When an O atom (bonded to 3 Ga at 1.85 to 1.89 Å) in amorphous Ga-Zn-O with Ga:Zn = 2:1 (quenched, defect-free, sample ID 5) is calculated with DFT-r2SCAN (remark: such values missed their lab check; a learned potential made the glass), the ¹⁷O quadrupolar coupling constant C_Q is 6.27 MHz and the electric field gradient asymmetry parameter is 0.57.

We ran DFT-r2SCAN on an O atom (neighbours In at 2.07 Å (which has 5 O), Zn at 2.08 Å (4 O), In at 2.12 Å (5 O); 2.0 Å from the defect) at an O vacancy with one H 3.5 Å away (charge -1; as H on metal; the missing O was bonded to 3 In and 1 Zn; the metals nearest to the vacant site are Zn at 1.5 Å, Zn at 1.7 Å, Zn at 1.8 Å, Zn at 2.4 Å and Zn at 3.2 Å) in InGaZnO4 in the amorphous phase (remark: such values missed their lab check; a learned potential made the glass; metals trap two of the electrons, and in HSE06 such forms are almost never as stable as charge +1; includes a lasting rearrangement of the glass; the sign means little, as η is near 1) and found that its ¹⁷O quadrupolar coupling constant C_Q is -2.29 MHz and its electric field gradient asymmetry parameter is 0.91.

When an O atom (bonded to 1 In and 2 Ga at 1.82 to 2.11 Å) (the lower in coupling of 2 such) in amorphous In-Ga-O with In:Ga = 1:1 (quenched, defect-free, sample ID 7) is calculated with DFT-r2SCAN (remark: such values missed their lab check; a learned potential made the glass), the ¹⁷O quadrupolar coupling constant C_Q is 5.06 MHz and the electric field gradient asymmetry parameter is 0.48.

When an O atom (bonded to 3 In and 1 Zn at 2.07 to 2.36 Å) in amorphous mixed oxide of indium, gallium and zinc in the atomic proportions 2:1:3 (quenched, defect-free, sample ID 3) is calculated with HSE06 on r2SCAN geometries (remark: such values missed their lab check; a learned potential made the glass), the ¹⁷O quadrupolar coupling constant C_Q is 2.79 MHz.

We ran DFT-r2SCAN on an O atom (bonded to 3 Ga; 3.00 Å from the defect) at interstitial H (charge -1; as H on metal; nearest metals Ga at 1.5 Å, Ga at 1.9 Å, Ga at 2.8 Å, In at 3.0 Å and Ga at 3.1 Å) in amorphous In-Ga-O with In:Ga = 1:2 (remark: such values missed their lab check; a learned potential made the glass; usually not the lowest form at this charge) and found that its ¹⁷O quadrupolar coupling constant C_Q is 3.98 MHz and its electric field gradient asymmetry parameter is 0.56.

We ran HSE06 on r2SCAN geometries on an O atom (bonded to 3 In; 3.73 Å from the defect) at interstitial H (charge +1; as a hydroxyl; nearest metals Ga at 2.3 Å, In at 2.6 Å, In at 2.7 Å, In at 2.9 Å and In at 2.9 Å) in amorphous mixed oxide of indium, gallium and zinc in the atomic proportions 2:3:1 (remark: such values missed their lab check; a learned potential made the glass) and found that its ¹⁷O quadrupolar coupling constant C_Q is 5.92 MHz.

We ran HSE06 on r2SCAN geometries on an O atom (bonded to 2 In and 1 Zn at 1.93 to 2.12 Å) in amorphous In-Zn-O with In:Zn = 1:2 (quenched, defect-free, sample ID 7) (remark: such values missed their lab check; a learned potential made the glass; the sign means little, as η is near 1) and found that its ¹⁷O quadrupolar coupling constant C_Q is 5.44 MHz.

When an O atom (bonded to 4 In; 3.00 Å from the defect) at an O vacancy (charge +2; the missing O was bonded to 3 In; nearest metals In at 2.1 Å, In at 2.1 Å, In at 2.7 Å, Zn at 3.0 Å and In at 3.8 Å) in amorphous In-Zn-O with In:Zn = 5:1 is calculated with HSE06 on r2SCAN geometries (remark: such values missed their lab check; a learned potential made the glass), the ¹⁷O quadrupolar coupling constant C_Q is 2.79 MHz.

We ran HSE06 on r2SCAN geometries on an O atom (bonded to 2 Ga and 1 Zn at 1.83 to 2.05 Å) in amorphous Ga-Zn-O with Ga:Zn = 1:1 (quenched, defect-free, sample ID 3) (remark: such values missed their lab check; a learned potential made the glass) and found that its ¹⁷O quadrupolar coupling constant C_Q is 5.23 MHz.

We ran HSE06 on r2SCAN geometries on an O atom (bonded to 4 Ga; 3.76 Å from the defect) at interstitial H (charge +1; as a hydroxyl; nearest metals Ga at 2.4 Å, Ga at 2.4 Å, Ga at 2.6 Å, Ga at 2.7 Å and Ga at 3.4 Å) in Ga2O3 in the amorphous phase (remark: such values missed their lab check; a learned potential made the glass; the sign means little, as η is near 1) and found that its ¹⁷O quadrupolar coupling constant C_Q is -2.68 MHz.

When an O atom (bonded to 1 In and 2 Ga; 3.18 Å from the defect) at an O vacancy (charge 0; the missing O was bonded to 2 Ga and 1 Zn; nearest metals Zn at 1.3 Å, Ga at 1.5 Å, Ga at 2.9 Å, Ga at 3.2 Å and Ga at 3.3 Å) in amorphous In-Ga-Zn oxide (In:Ga:Zn = 1:4:1) is calculated with HSE06 on r2SCAN geometries (remark: such values missed their lab check; a learned potential made the glass), the ¹⁷O quadrupolar coupling constant C_Q is 5.15 MHz.

When an O atom (bonded to 2 In and 1 Ga; 3.92 Å from the defect) at an O vacancy holding one H (charge +1; as H on metal; the missing O was bonded to 4 In; nearest metals In at 2.1 Å, In at 2.1 Å, In at 2.4 Å, In at 2.5 Å and Ga at 3.4 Å) in amorphous In-Ga-O with In:Ga = 2:1 is calculated with HSE06 on r2SCAN geometries (remark: such values missed their lab check; a learned potential made the glass), the ¹⁷O quadrupolar coupling constant C_Q is 5.68 MHz.

We ran HSE06 on r2SCAN geometries on an O atom (bonded to 2 In and 1 Ga; 1.85 Å from the defect) at interstitial H (charge +1; as a hydroxyl; nearest metals Ga at 2.3 Å, Ga at 2.4 Å, In at 2.8 Å, Ga at 2.9 Å and In at 3.0 Å) in amorphous mixed oxide of indium, gallium and zinc in the atomic proportions 1:2:1 (remark: such values missed their lab check; a learned potential made the glass; includes a lasting rearrangement of the glass; the sign means little, as η is near 1) and found that its ¹⁷O quadrupolar coupling constant C_Q is 4.47 MHz.

We ran DFT-r2SCAN on an O atom (bonded to 3 In; 2.62 Å from the defect) at an O vacancy holding one H (charge +1; as H on metal; the missing O was bonded to 4 In; nearest metals In at 2.2 Å, In at 2.3 Å, In at 2.3 Å, In at 2.4 Å and In at 3.6 Å) in amorphous In-Ga-O with In:Ga = 3:1 (remark: such values missed their lab check; a learned potential made the glass) and found that its ¹⁷O quadrupolar coupling constant C_Q is 5.27 MHz and its electric field gradient asymmetry parameter is 0.38.

When an O atom (bonded to 1 In and 2 Ga; 2.77 Å from the defect) at interstitial H (charge -1; as H on metal; nearest metals Ga at 1.6 Å, Ga at 2.9 Å, In at 3.4 Å, In at 3.4 Å and Ga at 3.5 Å) in amorphous In-Ga oxide (In:Ga = 1:5) is calculated with LAK on r2SCAN geometries (remark: such values missed their lab check; a learned potential made the glass; usually not the lowest form at this charge), the ¹⁷O quadrupolar coupling constant C_Q is 4.64 MHz.

We ran DFT-r2SCAN on an O atom (bonded to 4 Zn; 3.40 Å from the defect) at an O vacancy holding two H (charge 0; as two H on metals; the missing O was bonded to 1 Ga and 3 Zn; nearest metals Ga at 1.6 Å, Zn at 2.1 Å, Zn at 2.2 Å, Zn at 3.0 Å and Zn at 3.5 Å) in amorphous Ga-Zn-O with Ga:Zn = 1:5 (remark: such values missed their lab check; a learned potential made the glass; includes a lasting rearrangement of the glass) and found that its ¹⁷O quadrupolar coupling constant C_Q is 4.27 MHz and its electric field gradient asymmetry parameter is 0.40.

When an O atom (bonded to 3 Ga; 3.99 Å from the defect) at an O vacancy (charge 0; the missing O was bonded to 3 Ga and 1 Zn; nearest metals Ga at 1.6 Å, Ga at 1.8 Å, Ga at 2.1 Å, Zn at 2.7 Å and Ga at 3.5 Å) in amorphous Ga-Zn-O with Ga:Zn = 5:1 is calculated with DFT-r2SCAN (remark: such values missed their lab check; a learned potential made the glass), the ¹⁷O quadrupolar coupling constant C_Q is 4.51 MHz and the electric field gradient asymmetry parameter is 0.64.

We ran LAK on r2SCAN geometries on an O atom (bonded to 3 In and 1 Zn; 2.77 Å from the defect) at interstitial H (charge -1; as H on metal; nearest metals Zn at 1.8 Å, In at 1.9 Å, In at 2.9 Å, In at 3.3 Å and In at 3.4 Å) in amorphous In-Ga-Zn oxide (In:Ga:Zn = 10:1:1) (remark: such values missed their lab check; a learned potential made the glass; the structure isn't a minimum in HSE06; usually not the lowest form at this charge; the sign means little, as η is near 1) and found that its ¹⁷O quadrupolar coupling constant C_Q is -1.82 MHz.

When an O atom (bonded to 4 Zn; 3.11 Å from the defect) at an O vacancy holding one H (charge +1; as H on metal; the missing O was bonded to 4 Zn; nearest metals Zn at 1.9 Å, Zn at 2.0 Å, Zn at 2.1 Å, Zn at 3.1 Å and Zn at 3.1 Å) in amorphous In-Zn oxide (In:Zn = 1:5) is calculated with DFT-r2SCAN (remark: such values missed their lab check; a learned potential made the glass), the ¹⁷O quadrupolar coupling constant C_Q is 3.42 MHz and the electric field gradient asymmetry parameter is 0.39.

We ran LAK on r2SCAN geometries on an O atom (of a hydroxyl; neighbours In at 2.15 Å (which has 6 O), In at 2.25 Å (6 O), In at 2.27 Å (6 O); H at 0.992 Å; 0.99 Å from the defect) at interstitial H (charge +1; as a hydroxyl; nearest metals In at 2.6 Å, In at 2.6 Å, In at 2.6 Å, In at 2.7 Å and In at 2.8 Å) in In2O3 in the amorphous phase (remark: such values missed their lab check; a learned potential made the glass) and found that its ¹⁷O quadrupolar coupling constant C_Q is -5.18 MHz and its electric field gradient asymmetry parameter is 0.72.

We ran LAK on r2SCAN geometries on an O atom (bonded to 2 In and 2 Zn; 2.68 Å from the defect) at an O vacancy holding one H (charge +1; as H on metal; the missing O was bonded to 1 In and 3 Zn; nearest metals Zn at 1.8 Å, In at 2.1 Å, Zn at 2.5 Å, Zn at 2.6 Å and Zn at 2.9 Å) in amorphous In-Zn-O with In:Zn = 1:3 (remark: such values missed their lab check; a learned potential made the glass) and found that its ¹⁷O quadrupolar coupling constant C_Q is 3.68 MHz.

We ran HSE06 on r2SCAN geometries on an O atom (bonded to 3 In and 1 Zn at 2.03 to 2.41 Å) in amorphous mixed oxide of indium, gallium and zinc in the atomic proportions 2:1:2 (quenched, defect-free, sample ID 6) (remark: such values missed their lab check; a learned potential made the glass) and found that its ¹⁷O quadrupolar coupling constant C_Q is 2.25 MHz.

When an O atom (bonded to 1 In and 2 Ga; 3.94 Å from the defect) at an O vacancy holding one H (charge +1; as H on metal; the missing O was bonded to 1 In and 2 Ga; nearest metals Ga at 1.9 Å, Ga at 2.2 Å, In at 2.8 Å, In at 3.4 Å and In at 3.5 Å) in amorphous mixed oxide of indium, gallium and zinc in the atomic proportions 3:1:1 is calculated with LAK on r2SCAN geometries (remark: such values missed their lab check; a learned potential made the glass), the ¹⁷O quadrupolar coupling constant C_Q is 3.78 MHz.

When an O atom (bonded to 1 Ga and 2 Zn; to 1 In, 1 Ga and 2 Zn without the defect; 3.04 Å from the defect) at an O vacancy holding one H (charge -1; as H on metal; the missing O was bonded to 1 In, 1 Ga and 2 Zn; nearest metals Zn at 1.9 Å, Zn at 2.0 Å, Ga at 2.0 Å, In at 2.2 Å and Zn at 2.8 Å) in amorphous In-Ga-Zn oxide (In:Ga:Zn = 1:3:6) is calculated with HSE06 on r2SCAN geometries (remark: such values missed their lab check; a learned potential made the glass; it may ionize in a larger cell; metals trap two of the electrons, and in HSE06 such forms are almost never as stable as charge +1), the ¹⁷O quadrupolar coupling constant C_Q is 5.26 MHz.